First-principles data

PET-MAD-S 1.6 (machine-learned potential) predicts that ScTiN$_{2}$ (Pmmn) ([010] axis strained uniaxially by -2%) has an energy relative to the unstrained cell of 6.746 meV/atom and a uniaxial stress, positive in tension of -10.54 GPa. GFN1-xTB (tight binding) gives an atomically thin sheet of W$_{2}$MoS$_{3}$Se$_{3}$ (biaxial strain ε$_{∥}$ = +1%) an energy relative to the unstrained cell of 2.254 meV/atom and a mean in-plane stress, positive in tension of 1.149 N/m. MACE-MPA-0 (machine-learned potential) predicts that InGaNAs (Pm) (+1% biaxial strain in the (001) plane, other dimensions held) has an energy relative to the unstrained cell of 1.951 meV/atom and a mean in-plane stress, positive in tension of 1.576 GPa. PET-OMat-S (machine-learned potential) predicts that MnFe$_{2}$ (Fmmm) (biaxially strained by -1.6% in the (010) plane) has an energy relative to the unstrained cell of 6.212 meV/atom and a mean in-plane stress, positive in tension of -5.805 GPa. MACE-MPA-0 (machine-learned potential) predicts that CsRbZrF6 (P-3m1) (-1.5% uniaxial strain along [1-100]) has an energy relative to the unstrained cell of 0.375 meV/atom and a uniaxial stress, positive in tension of -0.399 GPa. SevenNet-0 (machine-learned potential) predicts that V$_{6}$SnGe (Pm$\bar{3}$) (biaxially strained by -3% in the (001) plane) has an energy relative to the unstrained cell of 18.78 meV/atom and a mean in-plane stress, positive in tension of -7.878 GPa. EAM (force field) gives NiCu$_{7}$ (C2/m) (biaxially strained by +1.2% in the (001) plane) an energy relative to the unstrained cell of 2.807 meV/atom and a mean in-plane stress, positive in tension of 3.148 GPa. DFT (PBE) predicts that Ni$_{4}$SiGe$_{3}$ (Pm) (biaxially strained by +2.4% in the (010) plane) (remark: doubtful) has an energy relative to the unstrained cell of 5.601 meV/atom. SevenNet-0 (machine-learned potential) predicts that Mo$_{6}$SnS$_{8}$ Chevrel phase (biaxially strained by +1.6% in the (10$\bar{1}$0) plane) has an energy relative to the unstrained cell of 2.973 meV/atom and a mean in-plane stress, positive in tension of 1.542 GPa. DFT (PBEsol) gives NiAg (R$\bar{3}$m) (biaxially strained by +3% in the (11$\bar{2}$0) plane, cell otherwise fixed) (remark: doubtful: it includes the strain energy of another functional's geometry) an energy relative to the unstrained cell of 62.15 meV/atom. GFN1-xTB (tight binding) gives GeSi4 (R-3m) (+1.5% uniaxial strain along [1-100]) an energy relative to the unstrained cell of 1.829 meV/atom and a uniaxial stress, positive in tension of 1.733 GPa. vdW-DF-cx predicts that KSrHfBiO$_{6}$ (F$\bar{4}$3m) (biaxially strained by +2.25% in the (001) plane) has an energy relative to the unstrained cell of 14.55 meV/atom and a mean in-plane stress, positive in tension of 6.814 GPa. PET-OMat-S (machine-learned potential) gives WTiO4 (Cmmm) (+1.2% shear strain between [100] and [001]) (remark: doubtful: it relaxed to a cell whose proportions differ from the given one's by over 8%) an energy relative to the unstrained cell of 0.343 meV/atom and a shear stress of 0.827 GPa. DFT (PBEsol) predicts that CdHgZn$_{2}$S$_{4}$ (Cm) (biaxially strained by -3% in the (100) plane, cell otherwise fixed) (remark: doubtful) has an energy relative to the unstrained cell of 20.38 meV/atom. SCAN gives Sn$_{7}$Si (P3m1) (biaxially strained by +0.75% in the (0001) plane) an energy relative to the unstrained cell of 1.133 meV/atom and a mean in-plane stress, positive in tension of 0.713 GPa. DFT (LDA) predicts that SnSiGe2 (P-4m2) (-3% uniaxial strain along [100], other dimensions held) has an energy relative to the unstrained cell of 9.623 meV/atom and a uniaxial stress, positive in tension of -4.187 GPa. DFT (LDA) gives 2H-SnS$_{2}$ (+2.25% [11$\bar{2}$0]/[0001] shear strain) (remark: doubtful: it includes the strain energy of another functional's geometry) an energy relative to the unstrained cell of 0.281 meV/atom. DFT (PBEsol) predicts that Ir$_{2}$PtCuAl$_{8}$ (C222) ([001] axis strained uniaxially by +1.2%) has an energy relative to the unstrained cell of 1.020 meV/atom and a uniaxial stress, positive in tension of 1.702 GPa. GFN1-xTB (tight binding) predicts that Ga$_{6}$PN$_{5}$ (P31m) (biaxially strained by +1.5% in the (0001) plane, cell otherwise fixed) has an energy relative to the unstrained cell of 4.288 meV/atom and a mean in-plane stress, positive in tension of 3.049 GPa. rigid-ion Morse (force field) predicts that MgZnO$_{2}$ (C2/m) ([001] axis strained uniaxially by +1%) has an energy relative to the unstrained cell of 0.770 meV/atom and a uniaxial stress, positive in tension of 2.645 GPa. DFT (PBEsol) predicts that FeCoB2 (Pmn21) (-3% uniaxial strain along [010]) (remark: doubtful) has an energy relative to the unstrained cell of 5.588 meV/atom. Buckingham (force field) predicts that TiO$_{2}$(B) (C2/m) ([010] axis strained uniaxially by -1.5%) has an energy relative to the unstrained cell of 2.568 meV/atom and a uniaxial stress, positive in tension of -4.630 GPa. PET-OMAD-S (machine-learned potential) gives TaNbN$_{2}$ (P$\bar{6}$m2) (biaxially strained by -1% in the (0001) plane) an energy relative to the unstrained cell of 4.044 meV/atom and a mean in-plane stress, positive in tension of -6.352 GPa. rev-vdW-DF2 predicts that Hg$_{2}$SSe (P3m1) ([0001] axis strained uniaxially by +0.5%) has an energy relative to the unstrained cell of 0.114 meV/atom and a uniaxial stress, positive in tension of 0.262 GPa. PET-OMat-S (machine-learned potential) gives Ag$_{4}$SbAs (P4mm) ([100] axis strained uniaxially by +1.5%) an energy relative to the unstrained cell of 0.557 meV/atom and a uniaxial stress, positive in tension of 0.614 GPa. DFT (PBEsol) gives Hf$_{2}$RuNi (P4/mmm) (biaxially strained by +2% in the (001) plane) (remark: doubtful) an energy relative to the unstrained cell of 11.41 meV/atom. DFT (PBEsol) predicts that SiGe$_{7}$ (P$\bar{4}$3m) (biaxially strained by +1.6% in the (111) plane, cell otherwise fixed) has an energy relative to the unstrained cell of 6.233 meV/atom and a mean in-plane stress, positive in tension of 2.592 GPa. PBE+D4 predicts that rock-salt CsBr (Fm-3m) (-1.5% biaxial strain in the (001) plane) has an energy relative to the unstrained cell of 2.385 meV/atom and a mean in-plane stress, positive in tension of -0.515 GPa. PET-OMAD-S (machine-learned potential) gives Ti2MoPtSi4 (Pm) (+3% biaxial strain in the (001) plane, other dimensions held) an energy relative to the unstrained cell of 31.27 meV/atom and a mean in-plane stress, positive in tension of 10.84 GPa. SevenNet-l3i5 (machine-learned potential) gives an atomically thin sheet of Ge$_{2}$SSe (biaxial strain ε$_{∥}$ = -2%) an energy relative to the unstrained cell of 4.388 meV/atom and a mean in-plane stress, positive in tension of -0.911 N/m. DFT (PBE) predicts that Cs$_{4}$GaNbBr$_{12}$ (R$\bar{3}$m) (+1% strain along [1$\bar{1}$00], no Poisson relaxation) has an energy relative to the unstrained cell of 0.067 meV/atom and a uniaxial stress, positive in tension of 0.107 GPa. DFT (PBEsol) gives Sc$_{2}$InAlN$_{4}$ (I$\bar{4}$m2) (biaxially strained by +1.6% in the (100) plane) an energy relative to the unstrained cell of 6.344 meV/atom and a mean in-plane stress, positive in tension of 5.756 GPa.